Calculated properties

When Co diffusion along the (10-13)[1-210] symmetric tilt grain boundary in hcp Ru is calculated with PBEsol (remark: the same calculation in r2SCAN missed its lab check), the migration energy of the substitutional cobalt–ruthenium vacancy complex along [1-210] is 1.15 eV, the migration energy of the substitutional cobalt–ruthenium vacancy complex along [30-3-2] is 2.86 eV, the activation energy for migration of the Co interstitial or interstitialcy along [1-210] is 2.12 eV and the activation energy for migration of the Co interstitial or interstitialcy along [30-3-2] is 3.22 eV.